Computed values

We ran transition-state theory on HSE06-D3(BJ)//r2SCAN+rVV10 (no better than guessing on published processes) on the initial uptake of Ge2H6 with no inhibitor on Si0.5Ge0.5(100)-(2×1), with one H on each dimer atom versus amorphous SiO2 with 4.1 OH per nm² (precursor at 10 Pa) (remark: r2SCAN+rVV10 missed its lab check on sticking probabilities; first steps on ideal surfaces, not a film's selectivity; one patch of a glass that a learned potential made; the slab has a lower form; this approach missed its lab check on selectivity) and found that its log10 of the uptake rate on H-terminated SiGe over that on SiO2 (400 °C) is -1.0, its log10 of the uptake rate on H-terminated SiGe over that on SiO2 (500 °C) is -0.8 and its log10 of the uptake rate on H-terminated SiGe over that on SiO2 (600 °C) is -0.6.